DFT results

## wurtzite GaN, vacancy-F pair (VGa–FN), charge +1, spin 1, about Cs symmetry, nucleus: Ga with 4 N at 1.87 to 1.98 Å, 4.68 Å from the atom with the most spin
PBEsol on HSE06 geometries results
remark: the ground state is unsure
quadrupole coupling eQVzz/h of ⁶⁹Ga: -21.5 MHz
net spin on the atom (in its Voronoi cell): 0.004 electrons